| Crystal | Case | Theory | Remark | Result |
|---|---|---|---|---|
| wurtzite ZnO with Na on 16.7% of the cation sites and Y on 16.7% of the cation sites | stress-free, one quasi-random Zn32Na8Y8O48 cell, single domain | LDA | the same calculation in r2SCAN+rVV10 missed its lab check; uncertain, as one strain is very soft | d31 piezoelectric coefficient -10.9 pm/V; d15 piezoelectric coefficient -16.4 pm/V |
| polar orthorhombic HfO2 (space group Pca2_1) with 3.12% of the cations replaced by Ba and 3.12% by Mo | stress-free, one quasi-random Hf30BaMoO64 cell, single domain, axis 1 the long one and 3 along the polarization as counted from fluorite | LDA | not checked against measurements; uncertain, as one strain is very soft | d31 piezoelectric coefficient -3.5 pm/V; d32 piezoelectric coefficient -1.2 pm/V; d15 piezoelectric coefficient -1.9 pm/V; d24 piezoelectric coefficient 9.2 pm/V |